Formula; Space group; Functional; K_0 [GPa]
Cu14MgO16; P1; r2SCAN+U+rVV10; 122